{"compound": "trigonal In3Ni2", "space_group": "P-3m1", "system": "Mn at the In position (11-fold site), sublattice concentration 1/18", "method": "r2SCAN meta-GGA", "spin polarization near the Fermi level [%]": 0.51, "total spin moment per cell [μB]": 4.374, "largest on-site spin moment [μB]": 4.140}
{"compound": "Fe3Pt", "space_group": "P63/mmc", "method": "DFT (PBEsol)", "bulk modulus B [GPa]": 182}
{"compound": "orthorhombic Pd2Sr2Ba(1 0 0) surface", "space_group": "Cmc21", "system": "thickness t = 8.9 Å", "method": "DFT-LDA", "work function [eV]": 1.79}
{"compound": "RbAlC2O6", "space_group": "R-3", "method": "r²SCAN+rVV10", "calculated largest Eg near the Fermi energy [eV]": 5.439, "calculated energy of the lowest unoccupied state relative to the highest occupied state [eV]": 5.439}
{"compound": "orthorhombic ZnZr2Si", "space_group": "Amm2", "system": "neutral vacant Zr site (next to 4 Si and 3 Zn), 28-site supercell", "method": "r2SCAN meta-GGA", "mean density of states in a window of roughly ±0.4 eV centred on EF [states/eV per atom]": 0.657}
{"compound": "orthorhombic InMgBr3", "space_group": "Pnma", "system": "Te at the Br position (1-fold site), x_Te = 4.17%", "method": "PBE0", "calculated energy of the lowest unoccupied state relative to the highest occupied state [eV]": 1.363, "total spin moment per cell [μB]": 1, "largest on-site spin moment [μB]": 0.308}
{"compound": "orthorhombic beryllium silicon nitride", "system": "Mg at the Si position, sublattice concentration 1/16", "method": "r²SCAN0", "calculated largest Eg near the Fermi energy [eV]": 5.223, "calculated energy of the lowest unoccupied state relative to the highest occupied state [eV]": 1.145, "total spin moment per cell [μB]": 2, "largest on-site spin moment [μB]": 0.523}
{"compound": "MgCd3Zn2S6", "system": "(10-10) film, about 12 Å thick ({11-20} on the underlying hexagonal axes)", "method": "HSEsol", "ionization potential (IP) [eV]": 6.87}
{"compound": "tetragonal Pt14RhCr", "space_group": "P4/mmm", "method": "r2SCAN meta-GGA", "remark": "doubtful", "mean density of states in a window of roughly ±0.4 eV centred on EF [states/eV per atom]": 1.247, "spin polarization near the Fermi level [%]": 17.31, "largest on-site spin moment [μB]": 3.093}
{"compound": "tetragonal AlMn2", "space_group": "I4/mmm", "method": "PET-OMat-S (machine-learned potential)", "formation energy from the elements [eV/atom]": -0.30}
{"compound": "2H-tantalum diselenide", "space_group": "P63/mmc", "system": "Sn at the Ta position, sublattice concentration 1/8", "method": "r²SCAN+D3(BJ)", "remark": "doubtful: the cell's symmetry or starting geometry may have kept it from a lower structure", "mean density of states in a window of roughly ±0.4 eV centred on EF [states/eV per atom]": 0.539}
{"compound": "InRh2Ta2", "system": "(001) film, approximately 8 Å thick, indexed in the ordered unit cell, with V on the outermost Ta sites", "method": "DFT (PBEsol)", "mean nearest-neighbor separation [Å]": 2.607, "thickness d from the bottommost to the topmost atom [Å]": 6.116, "first-neighbor distance from a substitutional site to the film's host atoms [Å]": 2.538}
{"compound": "tetragonal In2Pt(1 0 1) surface", "space_group": "I4/mcm", "system": "thickness t = 8.5 Å", "method": "DFT (PBEsol)", "work function [eV]": 4.40}
{"compound": "hexagonal ZnCo3(11-20) surface", "space_group": "P-6m2", "system": "thickness t = 7.5 Å", "method": "HSE06 hybrid DFT", "remark": "doubtful: it includes the strain energy of another functional's geometry", "surface energy γ [J/m2]": 1.34}
{"compound": "ZrCu5", "space_group": "P6/mmm", "system": "Mo substituting for Zr, 1 in 6", "method": "optB88-vdW", "mean density of states in a window of roughly ±0.4 eV centred on EF [states/eV per atom]": 0.697}
{"compound": "tetragonal CoRuSc4(1 0 0) surface", "space_group": "I422", "system": "thickness t = 12.5 Å", "method": "N12", "work function [eV]": 2.39}